First-principles data

- gas-phase dissociation Rh(NH2)(chd) → Rh(chd) + NH2, chd: 1,3-cyclohexadiene: B2GP-PLYP-D3(BJ)//ωB97X-D3(BJ) (remark: not checked against measurements) bond dissociation energy at 0 K 3.78 eV
- the gas-phase dissociation SiFClBr2 → SiFClBr + Br: CCSD(T)//ωB97X-D3(BJ) (remark: not checked against measurements) bond dissociation energy at 0 K 3.98 eV
- vapor-phase elimination of atomic Br from CoCl₂Br to give CoCl₂: CCSD(T)//ωB97X-D3(BJ) (remark: not checked against measurements; some of this molecule's thresholds have a large triples correction) bond dissociation energy at 0 K 1.27 eV
- gas-phase dissociation CH2CHO → CH2=C=O + H, parent molecule: vinoxy radical: B2GP-PLYP-D3(BJ)//ωB97X-D3(BJ) (remark: not checked against measurements) bond dissociation energy at 0 K 1.41 eV
- gas-phase dissociation AcOEt → OAc + C2H5, parent molecule: ethyl acetate: B2GP-PLYP-D3(BJ)//ωB97X-D3(BJ) (remark: not checked against measurements) bond dissociation energy at 0 K 3.67 eV
- gas-phase dissociation Mg(OEt) → Mg + OEt: r2SCAN-D4//ωB97X-D3(BJ) (remark: not checked against measurements; a structure keeps a stray imaginary mode) bond dissociation energy at 0 K 2.55 eV
- gas-phase dissociation ZrMeF → ZrF + CH3: r2SCAN-D4//ωB97X-D3(BJ) (remark: not checked against measurements; a ground state's spin is unsure) bond dissociation energy at 0 K 2.97 eV
- the gas-phase dissociation ReI2 → ReI + I: r2SCAN-D4//ωB97X-D3(BJ) (remark: not checked against measurements; a ground state's spin is unsure) bond dissociation energy at 0 K 3.47 eV
- vapor-phase Si₃H₈ splitting into neutral Si₂H₅ and SiH₃ fragments: CCSD(T)//ωB97X-D3(BJ) (remark: not checked against measurements) bond dissociation energy at 0 K 3.19 eV
- the gas-phase dissociation Si(CF3)F2 → Si(CF3)F + F: r2SCAN-D4//ωB97X-D3(BJ) (remark: not checked against measurements) bond dissociation energy at 0 K 5.31 eV
- vapor-phase elimination of atomic H from CHClI to give CClI: ωB97M-V//ωB97X-D3(BJ) (remark: not checked against measurements) bond dissociation energy at 0 K 3.79 eV
- gas-phase dissociation Se(SiMe3)2 → Se(SiMe3) + SiMe3: r2SCAN-D4//ωB97X-D3(BJ) (remark: not checked against measurements) bond dissociation energy at 0 K 3.40 eV